| Crystal | Symmetry | Theory | Remark | Mixing energy relative to KLaSn2O6 and KLaZr2O6 in the P4/mmm structure [meV/atom] |
|---|---|---|---|---|
| K2La2ZrSn3O12 | I4mm | r²SCAN+D3(BJ)-ATM | doubtful: the cell and its end members may not have kept one structure | -10.12 |